Zn2SnO4 (P4122) with Sb on 6.25% of the Sn sites (7.7×10²⁰ cm⁻³), periodic array of neutral dopants, at the undoped r2SCAN lattice by r2SCAN meta-GGA (remark: not checked against measurements) -> change from spin-orbit coupling in the Fermi level's depth in the band (undoped host with as many electrons in rigid bands) 0.000 eV
N-doped 2H-WS<sub>2</sub> (P63/mmc) with 1% of S sites substituted (3.7×10²⁰ cm⁻³), regular array of neutral impurities in a bulk layered crystal clamped at its undoped r2SCAN+rVV10 lattice by r2SCAN on r2SCAN+rVV10 geometries (remark: not checked against measurements) -> change from spin-orbit coupling in the Fermi level's depth in the band (undoped host with as many holes in rigid bands) -0.001 eV